Within r²SCAN+rVV10, LiFeSe2 (space group No. 132) is found to have a maximum local moment m_max of 3.43 μB, a spontaneous magnetization of 0.00 T and an energy change from FM to the most stable non-FM ordering of -380 meV per magnetic atom. Fe7CoRh6 (space group No. 123) was studied in DFT-r2SCAN, where its maximum local moment m_max equals 3.43 μB, its spontaneous magnetization equals 1.98 T, its abs((N_↑ − N_↓)/(N_↑ + N_↓)) at E_F equals 78 % and its energy change from FM to the most stable non-FM ordering equals 32 meV per magnetic atom.